DFT results

compound, case, method, remark, result
elementary step Rh(hfac)(CO)2* → Rh(hfac)(CO)* + CO* on Al-precovered Rh(111) (11.4 Al/nm²), "1.57 nm² cell, hfac: hexafluoroacetylacetonate", harmonic transition-state theory on rev-vdW-DF2, "this method missed its lab check on clean surfaces' barriers; the layer has a lower arrangement that the search missed; the surface itself rearranges; the search may have missed a lower arrangement of the layer; may be too fast, as any rise to the separated fragments isn't counted", log10 of the reactive sticking coefficient at 300 °C 0.0
reaction Ru(Me-amd)2(CO)2* → Ru(CH3NC(CH3)NCH2)(Me-amd)(CO)2* + H* on Ru(10-15) precovered with 11.8 H per nm², "1.69 nm² cell, Me-amd: N,N'-dimethylacetamidinate", harmonic transition-state theory on RPBE//rev-vdW-DF2, "any barrier to entering the layer is left out; may be too fast, as any rise to the separated fragments isn't counted", "base-10 logarithm of the reaction probability per incident gas molecule at 300 °C, if not blocked by the layer -20.3"
reaction AlH2(EtCp)* → AlH(EtCp)* + H* on Al-terminated NiAl(100), -, harmonic transition-state theory on optB88-vdW//rev-vdW-DF2, the same calculation in rev-vdW-DF2 missed its lab check on barriers, log10 of the reactive sticking coefficient at 300 °C 0.0
reaction Ir(EtCp)(cod)* → Ir(cyclo[CCH2CH2CHCHCH2CH2CH])(EtCp)* + H* on Ir(111) precovered with 3.7 CO per nm², "1.61 nm² cell, cod: 1,5-cyclooctadiene", harmonic transition-state theory on RPBE//rev-vdW-DF2, "any barrier to entering the layer is left out; may be too fast, as any rise to the separated fragments isn't counted", "base-10 logarithm of the reaction probability per incident gas molecule at 300 °C, if not blocked by the layer -18.3"